Calculated properties

The (N_{Si} + O_{i}) complex in diamond cubic Si (Fd-3m, #227) (lowest-energy configuration for each charge state) was studied in DFT-HSE06, where its relaxation volume for q = -1, E_F at the VBM equals -10.2 Å3, its ΔV_rel (q = -1, E_F = E_C) equals -7.3 Å3, its lower bound over defect orientations of the formation energy change per unit tensile biaxial strain in the (001) plane, charge -1, Fermi level at VBM equals 72 meV/%, its upper bound over defect orientations of the formation energy change per unit tensile biaxial strain in the (001) plane, charge -1, Fermi level at VBM equals 89 meV/%, its dE_f/dε for uniaxial stress ∥ [110] (ε > 0 in tension, q = -1, E_F = E_VBM, min. over orientations) equals -94 meV/% and its max ∂E_form/∂ε for [110] uniaxial stress, tension positive, maximum taken over orientations, charge state q = -1, ε_F = VBM equals 163 meV/%.

S substituting for C at the (0001) single Shockley-type stacking fault, (3,1) in Zhdanov notation, in SiC (P6_3mc, #186) (4H, Zhdanov sequence towards the Si face, q = 0) was studied in r2SCAN (VASP), where its relaxation volume far from the fault equals 11.2 Å3.

The point defect Fe_{i} in ferroelectric orthorhombic HfO2 (in the lowest-energy configuration along its migration path) was studied in DFT-r2SCAN (remark: a rival form or path lies close; not checked against measurements), where its relaxation volume for q = +3, E_F at the VBM equals 16.2 Å3 and its ΔV_rel (q = +3, E_F = E_C) equals 21.6 Å3.